La₂NiAl₇ (I4₁md) | r2SCAN meta-GGA | imaginary part of the interband dielectric function at 3 eV 18 | imaginary part of the interband dielectric function at 5 eV 7.1
Ni₅CuGe₂ (Pbam) | r2SCAN meta-GGA | imaginary part of the interband dielectric function at 3 eV 9.9 | imaginary part of the interband dielectric function at 5 eV 10
Y₂Ni₂Cu₃ (C2/m) | r2SCAN meta-GGA | imaginary part of the interband dielectric function at 3 eV 11 | imaginary part of the interband dielectric function at 5 eV 5.9
Ti₃PdC₂ (P6₃/mmc) | r2SCAN meta-GGA | imaginary part of the interband dielectric function at 3 eV 16 | imaginary part of the interband dielectric function at 5 eV 9.6
MgNi2Zn3 (P6/mmm) | r2SCAN meta-GGA | imaginary part of the interband dielectric function at 0.5 eV 64 | imaginary part of the interband dielectric function at 0.75 eV 41 | imaginary part of the interband dielectric function at 1 eV 26 | imaginary part of the interband dielectric function at 1.25 eV 19 | imaginary part of the interband dielectric function at 1.5 eV 15 | imaginary part of the interband dielectric function at 2 eV 13
Rh₆IrAl (P4/mmm) | r2SCAN meta-GGA | imaginary part of the interband dielectric function at 3 eV 18 | imaginary part of the interband dielectric function at 5 eV 5.5
Sn₄BiSb₅ (I4/mmm) | r2SCAN+rVV10 | imaginary part of the interband dielectric function at 0.5 eV 80 | imaginary part of the interband dielectric function at 0.75 eV 65 | imaginary part of the interband dielectric function at 1 eV 81 | imaginary part of the interband dielectric function at 1.25 eV 49 | imaginary part of the interband dielectric function at 1.5 eV 38 | imaginary part of the interband dielectric function at 2 eV 19
Sc2Mg2AuHgZn2 (P-4m2) | r2SCAN meta-GGA | imaginary part of the interband dielectric function at 3 eV 20 | imaginary part of the interband dielectric function at 5 eV 6.3
Ba₃In₂Ga₂ (C2/m) | r2SCAN meta-GGA | imaginary part of the interband dielectric function at 3 eV 8.9 | imaginary part of the interband dielectric function at 5 eV 4.7
La₂Pd₃InGa₄ (P4̄m2) | r2SCAN meta-GGA | imaginary part of the interband dielectric function at 0.5 eV 82 | imaginary part of the interband dielectric function at 0.75 eV 43 | imaginary part of the interband dielectric function at 1 eV 30 | imaginary part of the interband dielectric function at 1.25 eV 25 | imaginary part of the interband dielectric function at 1.5 eV 20 | imaginary part of the interband dielectric function at 2 eV 16
Mg₅Rh₄In (P4/mmm) | r2SCAN meta-GGA | imaginary part of the interband dielectric function at 3 eV 8.9 | imaginary part of the interband dielectric function at 5 eV 5.4
Ta₈Nb₂Al (P1̄) | r2SCAN meta-GGA | imaginary part of the interband dielectric function at 0.5 eV 159 | imaginary part of the interband dielectric function at 0.75 eV 72 | imaginary part of the interband dielectric function at 1 eV 44 | imaginary part of the interband dielectric function at 1.25 eV 32 | imaginary part of the interband dielectric function at 1.5 eV 24 | imaginary part of the interband dielectric function at 2 eV 17
Er₂Mg (I4/mmm) | r2SCAN meta-GGA | imaginary part of the interband dielectric function at 0.5 eV 56 | imaginary part of the interband dielectric function at 0.75 eV 39 | imaginary part of the interband dielectric function at 1 eV 31 | imaginary part of the interband dielectric function at 1.25 eV 26 | imaginary part of the interband dielectric function at 1.5 eV 20 | imaginary part of the interband dielectric function at 2 eV 19
YCu₂As₂O₄Te₂ (C2/m) | r2SCAN meta-GGA | imaginary part of the interband dielectric function at 0.5 eV 6.2 | imaginary part of the interband dielectric function at 0.75 eV 7.3 | imaginary part of the interband dielectric function at 1 eV 6.9 | imaginary part of the interband dielectric function at 1.25 eV 2.3 | imaginary part of the interband dielectric function at 1.5 eV 2.3 | imaginary part of the interband dielectric function at 2 eV 5.9
Ru₂NbSn (I4/mmm) | r2SCAN meta-GGA | imaginary part of the interband dielectric function at 0.5 eV 23 | imaginary part of the interband dielectric function at 0.75 eV 17 | imaginary part of the interband dielectric function at 1 eV 15 | imaginary part of the interband dielectric function at 1.25 eV 6.6 | imaginary part of the interband dielectric function at 1.5 eV 8.3 | imaginary part of the interband dielectric function at 2 eV 19
Co₂GaAl (Fm3̄m) | r2SCAN meta-GGA | imaginary part of the interband dielectric function at 3 eV 9.4 | imaginary part of the interband dielectric function at 5 eV 10
Hf₆PtAs₂ (P6̄2m) | r2SCAN meta-GGA | imaginary part of the interband dielectric function at 3 eV 15 | imaginary part of the interband dielectric function at 5 eV 11
Sr₂Au₃Sn (Pmm2) | r2SCAN meta-GGA | imaginary part of the interband dielectric function at 3 eV 5.7 | imaginary part of the interband dielectric function at 5 eV 5.9
Sr₂RhAgC (P4/mmm) | r2SCAN meta-GGA | imaginary part of the interband dielectric function at 3 eV 7.3 | imaginary part of the interband dielectric function at 5 eV 3.1
WBe₁₂ (I4/mmm) | r2SCAN meta-GGA | imaginary part of the interband dielectric function at 3 eV 15 | imaginary part of the interband dielectric function at 5 eV 12
Y₄AsTe₃ (I4/mmm) | r2SCAN+rVV10 | imaginary part of the interband dielectric function at 3 eV 4.6 | imaginary part of the interband dielectric function at 5 eV 9.3
MgZrCuAu (F-43m) | r2SCAN meta-GGA | imaginary part of the interband dielectric function at 0.5 eV 39 | imaginary part of the interband dielectric function at 0.75 eV 48 | imaginary part of the interband dielectric function at 1 eV 35 | imaginary part of the interband dielectric function at 1.25 eV 29 | imaginary part of the interband dielectric function at 1.5 eV 20 | imaginary part of the interband dielectric function at 2 eV 12
Hf2Rh3Zn (P-3m1) | r2SCAN meta-GGA | imaginary part of the interband dielectric function at 3 eV 13 | imaginary part of the interband dielectric function at 5 eV 14
LiIrIn₂ (Fm3̄m) | r2SCAN meta-GGA | imaginary part of the interband dielectric function at 0.5 eV 24 | imaginary part of the interband dielectric function at 0.75 eV 28 | imaginary part of the interband dielectric function at 1 eV 13 | imaginary part of the interband dielectric function at 1.25 eV 6.1 | imaginary part of the interband dielectric function at 1.5 eV 3.9 | imaginary part of the interband dielectric function at 2 eV 7.6
Y4MgPd5 (P4/mmm) | r2SCAN meta-GGA | imaginary part of the interband dielectric function at 0.5 eV 67 | imaginary part of the interband dielectric function at 0.75 eV 22 | imaginary part of the interband dielectric function at 1 eV 19 | imaginary part of the interband dielectric function at 1.25 eV 18 | imaginary part of the interband dielectric function at 1.5 eV 14 | imaginary part of the interband dielectric function at 2 eV 7.8
YScSe2 (R-3m) | r2SCAN meta-GGA | imaginary part of the interband dielectric function at 3 eV 0.90 | imaginary part of the interband dielectric function at 5 eV 7.1
Sc4CNS2 (P-3m1) | r2SCAN meta-GGA | imaginary part of the interband dielectric function at 3 eV 6.9 | imaginary part of the interband dielectric function at 5 eV 7.0
Ca₃GaN (Pm3̄m) | r2SCAN meta-GGA | imaginary part of the interband dielectric function at 0.5 eV 24 | imaginary part of the interband dielectric function at 0.75 eV 10 | imaginary part of the interband dielectric function at 1 eV 6.4 | imaginary part of the interband dielectric function at 1.25 eV 4.8 | imaginary part of the interband dielectric function at 1.5 eV 4.9 | imaginary part of the interband dielectric function at 2 eV 4.7
SmNi₂P₂ (I4/mmm) | r2SCAN meta-GGA | imaginary part of the interband dielectric function at 0.5 eV 18 | imaginary part of the interband dielectric function at 0.75 eV 26 | imaginary part of the interband dielectric function at 1 eV 34 | imaginary part of the interband dielectric function at 1.25 eV 25 | imaginary part of the interband dielectric function at 1.5 eV 19 | imaginary part of the interband dielectric function at 2 eV 14
Pd5Cu4Au (P4/mmm) | r2SCAN meta-GGA | imaginary part of the interband dielectric function at 0.5 eV 29 | imaginary part of the interband dielectric function at 0.75 eV 26 | imaginary part of the interband dielectric function at 1 eV 27 | imaginary part of the interband dielectric function at 1.25 eV 26 | imaginary part of the interband dielectric function at 1.5 eV 25 | imaginary part of the interband dielectric function at 2 eV 18
LiPb₂Br₆ (Pnnm) | r2SCAN+rVV10 | imaginary part of the interband dielectric function at 0.5 eV 4.1 | imaginary part of the interband dielectric function at 0.75 eV 0.65 | imaginary part of the interband dielectric function at 1 eV 1.8 | imaginary part of the interband dielectric function at 1.25 eV 2.5 | imaginary part of the interband dielectric function at 1.5 eV 2.0 | imaginary part of the interband dielectric function at 2 eV 1.6
Sr₄Mn₃Ge₃O₁₅ (P6₃/m) | r2SCAN+U | imaginary part of the interband dielectric function at 3 eV 0.81 | imaginary part of the interband dielectric function at 5 eV 1.9